First-principles data

Compound	Space group	Functional	EPC constant λ
tetragonal NdSbTe	P4/nmm, #129	linear response in PBEsol	0.26